{"compound": "ceria (CeO2)", "system": "Gd_Ce, Δμi = 0 for all elements, relative to the elemental phases", "method": "rev-vdW-DF2 with HSE06 band edges", "remark": "the guest's 4f shell is frozen; not checked against measurements", "formation energy with Fermi level in mid gap [eV]": 1.32, "most stable charge with Fermi level in mid gap [e]": -1}
{"compound": "Ta", "space_group": "P42/mnm", "system": "Ag on Ta's site, the lowest of the inequivalent sites", "method": "r²SCAN", "Bader charge of Ag [e]": -1.25, "magnetic moment of Ag [μB]": 0, "relaxation volume [Å³]": -2.9, "shortest Ag-Ta distance [Å]": 2.71}
{"compound": "hydroxylated monoclinic HfO2(-111) surface carrying 2.3 terminal and 2.3 bridging OH per nm², modified by Br substitution of OH at 0.8 per nm²", "system": "recoil ejection of Hf from the surface, surface-normal outward recoil, Hf with 6 Hf-O / 1 Hf-Br bonds to the surface, 2.12 Å below the topmost atom, lateral cell 1.31 nm², 0 K", "method": "HSE06 on r²SCAN geometries", "remark": "not checked against measurements", "frozen-atom removal energy (to take neutral Hf far away with every atom frozen) [eV]": 24.96}
{"compound": "dangling bond on a Ga atom back-bonded to two Sb and one O, near the interface between Al2O3 and GaSb(001) terminated by Ga", "system": "0.2 Å into the GaSb from interface 1, the upper cation-terminated (001) face of GaSb against Al2O3, total charge 0, reaction: Ga• + H2 → Ga-H + H", "method": "r²SCAN", "remark": "one path at one site in one model; not checked against measurements", "reaction energy from separated reactants to separated products [eV]": 1.73}
{"compound": "zincite (zinc oxide)", "system": "Cu_Zn-S_O associate, charge +2, C1 symmetry, local vibrational mode: the highest of 3 found about its light atoms, mainly a stretch of O-S", "method": "HSE06 at r²SCAN's lattice", "remark": "its lab check passed, but had no case like this", "harmonic wavenumber [cm-1]": 770}
{"compound": "gaseous [LiF]2", "system": "name: lithium fluoride dimer", "method": "G0W0@ωB97X-D3(BJ)//ωB97X-D3(BJ)", "remark": "not checked against measurements", "binding energy of occupied level 2 (counted from the highest, with levels of like energy grouped) [eV]": 13.0, "binding energy of occupied level 3 (counted from the highest, with levels of like energy grouped) [eV]": 13.3, "binding energy of occupied level 4 (counted from the highest, with levels of like energy grouped) [eV]": 13.7, "binding energy of occupied level 5 (counted from the highest, with levels of like energy grouped) [eV]": 33.7}
{"compound": "amorphous 5:1:3 indium-gallium-zinc oxide", "system": "O atom (bonded to 3 In and 1 Ga; 3.34 Å from the defect) at an O vacancy holding one H (charge -1; as H on metal; the missing O was bonded to 2 In and 2 Zn; nearest metals In at 1.7 Å, In at 2.0 Å, Zn at 2.3 Å, Zn at 2.9 Å and Ga at 3.6 Å)", "method": "LAK on r²SCAN geometries", "remark": "such values missed their lab check; a learned potential made the glass; it may ionize in a larger cell; metals trap two of the electrons, and in HSE06 such forms are almost never as stable as charge +1", "quadrupole coupling C_Q of ¹⁷O [MHz]": -2.61}
{"compound": "gas-phase dissociative ionization e⁻ + RhCp(vtms)(CO) → RhCp(CO)⁺ + SiMe3(vinyl) + 2 e⁻", "system": "vtms: vinyltrimethylsilane", "method": "PBE0-D3(BJ)//ωB97X-D3(BJ)", "remark": "not checked against measurements", "thermochemical threshold energy at 0 K [eV]": 8.89}
{"compound": "Zn on 1L 1T-ZrS2 (one adsorbed atom)", "method": "GGA-PBEsol", "remark": "the same calculation in r2SCAN+rVV10 missed its lab check on metal adatoms", "adsorption energy from the free atom (negative if bound) [eV]": -0.708}
{"compound": "polar orthorhombic (Pca21) HfO2 with Ho on 12.5% of the cation sites and compensating vacancies on 3.12% of the O sites", "system": "fully relaxed, one Hf28Ho4O62 SQS, uniform switching through the tetragonal P4_2/nmc structure", "method": "GGA-PBEsol", "remark": "the same calculation in r2SCAN+rVV10 missed its lab check; real films switch at far lower fields", "intrinsic coercive field from the path's steepest slope (forward) [MV/cm]": 9.1, "intrinsic coercive field from the path's steepest slope (backward) [MV/cm]": 2.8}
{"compound": "additional Br atom in a-Ti42Si8N50", "system": "ensemble average over cells, no zero-point contribution", "method": "PBEsol on rescaled r²SCAN geometries", "remark": "not checked against measurements; the glass itself settled at a site, which makes this unsure; a most stable site has a host atom moved to another place, and a lower one may have been missed; a cell of the glass isn't fully settled; a site's energy may be too low, if the glass itself settled; a learned potential made the glass", "solution energy at the most stable site (per atom, from Br2 gas) [eV]": -1.46}
{"compound": "pristine β-Ga2O3(010)", "system": "surface Ga atom (bonded to 3 O, and to Cl of the adsorbate; 0.1 Å above the adsorbate-free surface's top heavy atom; Ga-O 1.77 to 1.91 Å, Ga-adsorbate Cl 2.30 Å; one of 2 alike) beside reacted ZrCl4 (split into Cl3Zr (on Ga and O) and Cl (on Ga)), 0.73 nm⁻² coverage", "method": "r²SCAN ΔSCF on r²SCAN+rVV10 geometries", "remark": "its lab check passed, but had no case like this; the surface is metastable, as it has a lower form; its calibration, in a metal, may not carry over; other products may be lower", "core-level Ga 2p3/2 binding energy (from the vacuum level of the adsorbate-free surface, calibrated to one measured line) [eV]": 1123.23}
{"compound": "gaseous Rh(CH3O)2F4", "method": "ωB97X-D3(BJ)", "dipole moment [D]": 3.22}
{"compound": "β-silicon nitride", "system": "Hf_Si-Mg_Si associate, total magnetization (μB): 1 for q = +1, 0 for q = 0, metastable minimum for q = 0", "method": "r²SCAN", "remark": "one charge would lose its carrier to a band; depends on the cell's size", "mass-weighted displacement ΔQ between the charge states (+1/0) [amu^½ Å]": 0.42, "largest displacement of an atom between the charge states (+1/0) [Å]": 0.04}
{"compound": "amorphous gallium-zinc oxide (5:1 Ga:Zn)", "system": "O atom (bonded to 2 Ga and 1 Zn; 3.18 Å from the defect) at an O vacancy holding one H (charge +1; as H on metal; the missing O was bonded to 3 Ga; nearest metals Ga at 1.7 Å, Ga at 2.3 Å, Ga at 2.5 Å, Ga at 2.9 Å and Ga at 3.3 Å)", "method": "LAK on r²SCAN geometries", "remark": "such values missed their lab check; a learned potential made the glass", "quadrupole coupling C_Q of ¹⁷O [MHz]": 6.02}
{"compound": "one C atom on free-standing monolayer h-BN with a divacancy", "method": "RPBE-D3(0) on r²SCAN+rVV10 geometries", "remark": "barely checked against measurements", "energy relative to an adatom on the pristine sheet (at its deepest site) [eV]": -7.81}
{"compound": "ordered Hf0.5Zr0.5O2", "space_group": "Pc, #7", "system": "Sc_Hf-Ta_Hf associate, polar orthorhombic phase, Hf and Zr in alternate (001) planes, charge +1, spin 1/2, about C1 symmetry, nucleus: Sc with 7 O at 2.11 to 2.42 Å, part of the defect, 2.16 Å from the atom with the most spin", "method": "r²SCAN on HSE06 geometries", "remark": "transition-metal guests' couplings missed their lab check", "isotropic ⁴⁵Sc hyperfine coupling a [MHz]": -16.6, "axial ⁴⁵Sc hyperfine coupling b (A∥ = a + 2b) [MHz]": -0.29}
{"compound": "the gas-phase protolysis CrO2Cl2 + HN(CH3)2 → CrO2(N(CH3)2)Cl + HCl", "method": "transition-state theory with Eckart tunneling on r²SCAN-D4//ωB97X-D3(BJ)", "remark": "the same calculation in ωB97M-V missed its lab check on rates", "log10 of the rate constant in cm³ molecule⁻¹ s⁻¹ (100 °C, high-pressure limit)": -16.7, "log10 of the rate constant in cm³ molecule⁻¹ s⁻¹ (200 °C, high-pressure limit)": -16.3, "log10 of the rate constant in cm³ molecule⁻¹ s⁻¹ (300 °C, high-pressure limit)": -15.9, "log10 of the rate constant in cm³ molecule⁻¹ s⁻¹ (400 °C, high-pressure limit)": -15.7}
{"compound": "monoclinic ZrO2", "space_group": "P21/c", "system": "Cl on O's site next to F on O's site, charge +1, spin 1/2, on the O site with 3 Zr at a mean 2.09 Å and the O site with 3 Zr at a mean 2.09 Å, about C1 symmetry, nucleus: O with 4 Zr at 2.11 to 2.29 Å, 2.11 Å from the atom with the most spin", "method": "HSE", "principal ¹⁷O hyperfine value (smallest in size) [MHz]": 7.66, "principal ¹⁷O hyperfine value (middle in size) [MHz]": 10.5, "principal ¹⁷O hyperfine value (largest in size) [MHz]": -14.3, "core-polarization part of the isotropic ¹⁷O hyperfine coupling [MHz]": 3.84}
{"compound": "hydroxylated (101) face of α-cristobalite SiO2 with 4.9 OH nm⁻² present as single silanols", "system": "band of the O-H stretch of weakly hydrogen-bonded OH bonded to Si (the lower in wavenumber of 2 such; one mode per cell) at the reacting site before the step Al-O-H* + HfCl4 → Al-O-HfCl3* + HCl (earlier: AlMe3 monomer binds at O-H and loses Me as CH4, then H2O replaces the grafted group's Me with OH, releasing CH4 (twice)), computational cell 1.6 nm² in area", "method": "GGA-PBEsol", "remark": "such values missed their lab check in r2SCAN+rVV10", "harmonic wavenumber [cm-1]": 3492}
{"compound": "amorphous indium-zinc oxide (2:1 In:Zn)", "system": "O atom (bonded to 2 In and 2 Zn; to 3 In and 2 Zn without the defect; 2.83 Å from the defect) at an O vacancy with one H 2.8 Å away (charge -1; as H on metal; the missing O was bonded to 3 In; the metals nearest to the vacant site are In at 1.4 Å, Zn at 2.0 Å, Zn at 2.4 Å, In at 2.5 Å and Zn at 3.2 Å)", "method": "LAK on r²SCAN geometries", "remark": "such values missed their lab check; a learned potential made the glass; the structure isn't a minimum in HSE06; it may ionize in a larger cell; metals trap two of the electrons, and in HSE06 such forms are almost never as stable as charge +1", "quadrupole coupling C_Q of ¹⁷O [MHz]": 4.63}
{"compound": "zinc-blende indium phosphide", "system": "Be_In-O_P associate, ground-state structure at each charge state q", "method": "r²SCAN", "lowest principal value of the elastic dipole (positive if it expands the crystal) (charge 0) [eV]": -17.4, "middle principal value of the elastic dipole (positive if it expands the crystal) (charge 0) [eV]": -17.4, "highest principal value of the elastic dipole (positive if it expands the crystal) (charge 0) [eV]": -5.4}
{"compound": "gas-phase reaction Ti(N(CH3)2)4 + SiH3NHSiH3 → Ti(N(SiH3)2)(N(CH3)2)3 + HN(CH3)2", "system": "second reactant: a molecular model of an imide bridge; surface modeled: silicon nitride", "method": "ωB97X-D3(BJ)", "transition-state entropy at 298 K and 1 bar (relative to the separated reactants, singlet path, step 2 of 2) [J/(mol K)]": -210.6, "zero-point contribution to the transition-state enthalpy (relative to the separated reactants, singlet path, step 2 of 2) [kJ/mol]": 8.6}
{"compound": "amorphous 1:3:2 indium-gallium-zinc oxide", "system": "nearest metal to an H on metal at an O vacancy holding one H (charge +1)", "method": "r²SCAN", "remark": "such values missed their lab check; a learned potential made the glass; some sites include a lasting rearrangement of the glass", "size of the quadrupole coupling C_Q of ⁷¹Ga (mean over 18 sites where that is Ga) [MHz]": 17.6, "size of the quadrupole coupling C_Q of ⁷¹Ga (lowest of 18 sites where that is Ga) [MHz]": 7.9, "size of the quadrupole coupling C_Q of ⁷¹Ga (highest of 18 sites where that is Ga) [MHz]": 26.6, "scatter (1σ) of the size of the quadrupole coupling C_Q of ⁷¹Ga (over 18 sites where that is Ga) [MHz]": 5.0, "size of the quadrupole coupling C_Q of ⁷¹Ga (mean over the 14 sites where it's bonded to 3 O and 1 H) [MHz]": 17.4}
{"compound": "amorphous 1:4:1 indium-gallium-zinc oxide", "system": "O atom (bonded to 2 In and 2 Ga; 3.10 Å from the defect) at an O vacancy (charge 0; the missing O was bonded to 1 In, 2 Ga and 1 Zn; nearest metals Ga at 1.5 Å, Zn at 1.8 Å, In at 2.3 Å, Ga at 2.8 Å and Zn at 3.1 Å)", "method": "HSE06 on r²SCAN geometries", "remark": "such values missed their lab check; a learned potential made the glass", "quadrupole coupling C_Q of ¹⁷O [MHz]": -1.38}
{"compound": "4H-silicon carbide", "space_group": "P63mc, #186", "system": "S_C-V_C associate, 4H polytype, charge +1, spin 1/2, on the hexagonal site of C and the quasi-cubic site of C, about Cs symmetry, nucleus: Si with 2 C at 2.01 Å, 1 Si at 2.33 Å and 1 S at 2.44 Å, 2.66 Å from the atom with the most spin", "method": "DD-PBE0 on HSE06 geometries", "remark": "the isotropic part lacks core polarization", "isotropic ²⁹Si hyperfine coupling a [MHz]": 52.2, "axial ²⁹Si hyperfine coupling b (A∥ = a + 2b) [MHz]": -7.37}
{"compound": "gaseous disilazane", "method": "G0W0@ωB97X-D3(BJ)//ωB97X-D3(BJ)", "binding energy of occupied level 7 (counted from the highest, with levels of like energy grouped) [eV]": 15.5, "binding energy of occupied level 8 (counted from the highest, with levels of like energy grouped) [eV]": 18.2, "binding energy of occupied level 9 (counted from the highest, with levels of like energy grouped) [eV]": 18.6}
{"compound": "amorphous 2:3:1 indium-gallium-zinc oxide", "system": "O atom (bonded to 1 In, 1 Ga and 1 Zn; 3.78 Å from the defect) at an O vacancy holding two H (charge 0; as two H on metals; the missing O was bonded to 2 In and 2 Ga; nearest metals Ga at 2.2 Å, In at 2.3 Å, In at 2.4 Å, Ga at 2.5 Å and In at 3.4 Å)", "method": "r²SCAN", "remark": "not checked against measurements; a learned potential made the glass; with the core hole its sign may differ", "initial-state O 1s binding-energy shift (relative to its element's mean in the defect-free film) [eV]": 0.23, "initial-state O 1s binding-energy shift (relative to the same atom without the defect) [eV]": 0.01}
{"compound": "copper(I) iodide", "space_group": "F-43m, #216", "system": "stretched along [100], otherwise unconstrained", "method": "GGA-PBEsol", "true tensile stress (at 15% tensile strain) [GPa]": 5.05, "true tensile stress (at 17.5% tensile strain) [GPa]": 6.00, "true tensile stress (at 20% tensile strain) [GPa]": 6.94, "true tensile stress (at 22.5% tensile strain) [GPa]": 7.90, "true tensile stress (at 25% tensile strain) [GPa]": 8.82, "true tensile stress (at 27.5% tensile strain) [GPa]": 9.71}
{"compound": "reaction Rh(cod)(Cp)* → Rh(cyclo[CH2CH2CHCHCH2CHCHCH])(Cp)* + H* on Rh(111) precovered with 7.6 CO per nm²", "system": "1.57 nm² cell, cod: 1,5-cyclooctadiene", "method": "optB88-vdW//rev-vdW-DF2", "remark": "the same calculation in rev-vdW-DF2 missed its lab check on clean surfaces' barriers; the barrier may be too high, as the path starts above the reactants' lowest state", "activation barrier from the adsorbed reactant [eV]": 0.92, "energy of the transition state less that on the clean surface, both relative to the gas [eV]": -0.82}
{"compound": "theta-alumina", "system": "Mg_Al, on Al bonded to 6 O at 1.93 Å on average, magnetization 1 μB per cell at charge 0 and 0 μB per cell at charge -1", "method": "r²SCAN + one-dimensional multiphonon theory with HSE06 coupling", "remark": "depends on the cell's size; from an extrapolated curve; near or past the s-wave limit, so it only shows fast capture; such values missed their lab check badly, and real capture can be far faster", "direct multiphonon capture cross-section at 300 K (hole capture at charge -1) [cm²]": 6.6e-13}
{"compound": "Si(001) with a SiO2 interlayer under HfO2 (model 2)", "system": "added F atom (bonded to 1 Si at 1.60 Å; 0.7 Å into the amorphous SiO2 from the Si/SiO2 interface at the channel's upper face) at a Si dangling bond (backed by two Si and one O) with added F (charge 0; 0.1 Å into the amorphous SiO2 from the Si/SiO2 interface at the channel's upper face) in a stack", "method": "HSE", "remark": "one small model of the interface", "intrinsic-atomic-orbital (IAO) charge of F (ground state) [e]": -0.54}